Computed values

[PBE] WC-type tantalum carbide: density = 13.77 g/cm³, mean distance to the nearest neighbour = 2.276 Å, lattice constant a = 3.055 Å, lattice constant c = 2.878 Å, mean distance from C to its 6 nearest neighbours = 2.276 Å; vs observed: TaC (NaCl type, Fm-3m): density = 14.5 g/cm³ (X-ray density)
[PBE] PdRh (space group P4/mmm, No. 123), superlattice period 1 + 1: density = 11.86 g/cm³, mean distance to the nearest neighbour = 2.744 Å, lattice constant a = 2.752 Å, lattice constant c = 3.869 Å, mean distance from Pd to its 12 nearest neighbours = 2.747 Å, mean distance from Rh to its 12 nearest neighbours = 2.747 Å
[r²SCAN] SnPbCSi (space group Pmm2, No. 25), superlattice period 1 + 1: density = 6.691 g/cm³, mean distance to the nearest neighbour = 2.371 Å, lattice constant a = 3.865 Å, lattice constant b = 4.065 Å, lattice constant c = 5.782 Å, mean distance from Sn to its 4 nearest neighbours = 2.410 Å
[PBE] ZnHg2STe2 (space group P3m1): density = 6.729 g/cm³, mean distance to the nearest neighbour = 2.675 Å, lattice constant a = 4.423 Å, lattice constant c = 10.98 Å, mean distance from Zn to its 4 nearest neighbours = 2.624 Å
[PBE+D3(BJ)] TiMoSe2S2 (space group P3m1, No. 156), superlattice period 4 + 4: density = 5.336 g/cm³, mean distance to the nearest neighbour = 2.475 Å, lattice constant a = 3.282 Å, lattice constant c = 24.40 Å, mean distance from S to its 3 nearest neighbours = 2.426 Å, mean distance from Se to its 3 nearest neighbours = 2.524 Å
[PBEsol] Mg2SeSO2 (space group R3m), 1 + 1 superlattice: density = 3.542 g/cm³, mean distance to the nearest neighbour = 1.938 Å, lattice constant a = 3.544 Å, lattice constant c = 24.77 Å, mean distance from S to its nearest neighbour = 1.757 Å, mean distance from Se to its nearest neighbour = 1.891 Å
[PBE] CsK3Cd2Hg2Sb4 (space group Pm), 1 + 1 superlattice: density = 4.980 g/cm³, mean distance to the nearest neighbour = 3.167 Å, lattice constant a = 8.516 Å, lattice constant b = 4.886 Å, lattice constant c = 10.92 Å, β of the conventional cell = 90.27 °
[LDA] ordered Hf0.5Ti0.5C (space group P-6m2, No. 187): density = 9.649 g/cm³, mean distance to the nearest neighbour = 2.161 Å, lattice constant a = 3.220 Å, lattice constant c = 4.797 Å, mean distance from C to its 6 nearest neighbours = 2.184 Å